## alpha′-Ag$_{3}$In
DFT (PBE) results
density of electronic states g(E) within roughly 0.2 eV on either side of the Fermi level: 0.289 states/eV per atom
Fermi-surface average of v$_{F}$: 12.50 10⁵ m/s

## Ag2MnNiF7 (space group Imma)
PBE+U results
net spin moment: 0.55 Bohr magnetons per atom

## orthorhombic TiGeO$_{4}$ (space group Cmmm)
DFT-LDA results
heat of formation: -2.77 eV/atom

## MgCdZnO3 (space group P3m1), +1% biaxial strain in the (0001) plane
hybrid DFT (HSE06) results
calculated lowest direct band-gap energy E$_{dir}$: 1.323 eV

## La6V23C (space group Fm-3m)
DFT (PBE) results
heat of formation: 0.33 eV/atom

## Al2PSb (space group P-4m2)
MACE-MPA-0 (machine-learned potential) results
volume per atom: 24.7 A^3/atom

## trigonal CdHgZnS$_{3}$ (space group P3m1), -1% biaxial strain parallel to (0001)
PBE+D3(BJ) results
strain energy per atom: 1.481 meV atom⁻¹
average in-plane stress (σ$_{xx}$ + σ$_{yy}$)/2 (tensile > 0): -0.973 GPa

## rhombohedral InGaNAs (space group R3m)
DFT (PBEsol) results
unit cell dimension a: 3.381 Å
c-axis lattice parameter: 18.99 Å
density: 7.247 g cm⁻³
average nearest-neighbor distance: 2.381 Å